Computed values

At the GFN1-xTB (tight binding) level, As6B7N (space group R3) shows a volume per atom of 11.8 Å3/atom.

According to DFT (PBEsol), Mg2Zn2S3Te (space group Amm2) has a volume per atom of 23.0 Å3/atom.

According to DFT (PBEsol), vanadium nitride (V6N) (space group P-31m) has a volume per atom of 12.1 Å3/atom.

At the optB88-vdW level, Sr2IrCd (space group Cm) shows a volume per atom of 34.6 Å3/atom.

At the HISS level, barium strontium tin sulfide (Ba3SrSn2S8) (space group C2) shows a volume per atom of 29.5 Å3/atom.

According to DFT (LDA), lutetium carbide (Lu3C2) (space group P-3m1) has a volume per atom of 17.7 Å3/atom.

At the r2SCAN+SOC level, scandium hafnium germanide (ScHfGe4) (space group Pm) shows a volume per atom of 18.0 Å3/atom.

According to Stillinger-Weber (force field), SSe2Zn3 (space group P31m) has a volume per atom of 21.9 Å3/atom.

At the MACE-MPA-0 (machine-learned potential) level, NbTaW (space group Imma) shows a volume per atom of 18.1 Å3/atom.

At the PET-OMat-S (machine-learned potential) level, As3PSc4 (space group Cmmm) ([010] axis strained uniaxially by +1.5%) shows a volume per atom of 20.4 Å3/atom.

According to DFT (r2SCAN), wurtzite BeTe (space group P63mc) (+1.5% biaxial strain in the (11-20) plane) has a volume per atom of 23.2 Å3/atom.

According to MACE-MPA-0 (machine-learned potential), yttrium palladium aluminum germanide (Y3PdAl3Ge2) (space group P-62m) has a volume per atom of 20.2 Å3/atom.